DFT results

trigonal GdYCu2O4 [P-3m1] was studied in HSE06, where its computed E_gap equals 3.9 eV.
Within r2SCAN, cubic Nb4Ga2C [Fd-3m] is found to have a bulk modulus B0 of 205 GPa.
monoclinic AgPO3 (silver(I) metaphosphate) [P2_1/c] was studied in r2SCAN shifted to the HSE06 gap, where its refractive index at 589 nm nearly normal to the ab plane equals 1.73, its principal refractive index at 589 nm (9° from a) equals 1.75 and its refractive index along the b axis at 589 nm equals 1.76.
monoclinic Ca2Mn2Ge2N [C2/m] was studied in r2SCAN (remark: metallic, and in good metals electrons carry most of the heat), where its B/G ratio equals 1.35, its speed of longitudinal sound waves equals 5.52 km s⁻¹, its S-wave velocity VS equals 3.37 km s⁻¹, its mean sound speed equals 3.72 km s⁻¹, its θD equals 425 K and its glass limit of κ_lat equals 1.0 W/(m K).
cubic HfRuTe [F-43m] was studied in HSE06, where its computed E_gap equals 0.8 eV.
orthorhombic La2NCl2F [Ibam] was studied in r2SCAN, where its mh* along c equals 0.95 mₑ and its effective hole mass parallel to a equals 16 mₑ.
cubic TiNi4Cu [F-43m] was studied in r2SCAN, where its 3d orbital population per Ti atom (occupied states) equals 2.9, its mean energy of the filled titanium 3d states measured from the Fermi level equals -2.36 eV, its 3d orbital population per Ni atom (occupied states) equals 8.9, its mean energy of the filled nickel 3d states measured from the Fermi level equals -2.21 eV, its 3d orbital population per Cu atom (occupied states) equals 9.7 and its mean energy of the filled copper 3d states measured from the Fermi level equals -2.86 eV.
hexagonal Nb2VAlB8 [P6/mmm] was studied in r2SCAN, where its optical reflectivity R at 450 nm equals 48 %, its optical reflectivity R at 550 nm equals 53 %, its optical reflectivity R at 633 nm equals 52 % and its optical reflectivity R at 650 nm equals 53 %.
Within r2SCAN, Zr3Ru4Zn [P4/mmm] is found to have an interband contribution to ε2 at 3 eV of 21 and an interband contribution to ε2 at 5 eV of 13.
MgNi5As2 [Immm] was studied in r2SCAN, where its second-order elastic constant C44 equals 46.8 GPa, its second-order elastic constant C55 equals 64.5 GPa and its second-order elastic constant C66 equals 38.8 GPa.
Ag7Au5 [Pmm2] was studied in r2SCAN, where its volume per atom equals 17 Å^3/atom.
orthorhombic Sr3Ag2Ge3 [Cmcm] was studied in r2SCAN, where its resistivity × MFP, worst axis equals 72.3 ×10⁻¹⁶ Ω m².